Computed values

hexagonal B$_{6}$BrCs$_{3}$H$_{12}$Se$_{4}$(10$\bar{1}$0) (P6$_{3}$mc, no. 186), terminated by half a plane of H$_{2}$Br$_{2}$, with 2 H beneath, from the bulk band edges by r²SCAN → electron affinity 1.34 eV
hexagonal Pb$_{3}$SeZr$_{5}$(0001) (P6$_{3}$/mcm, no. 193), Zr$_{2}$Se-terminated, with Zr$_{3}$Pb$_{3}$ beneath by r²SCAN → work function 3.11 eV
zinc-blende ZnS (F$\bar{4}$3m, no. 216), $\mathrm{He_{i}}$ migration, q = 0 by HSE → migration barrier (in all three dimensions) 0.68 eV
trigonal BaMgO$_{8}$Si$_{2}$Sr$_{2}$(11$\bar{2}$0) (P$\bar{3}$m1, no. 164), terminated by 2 O, with BaSr$_{2}$MgSi$_{2}$O$_{4}$ beneath by r²SCAN → surface energy 1.07 J/m2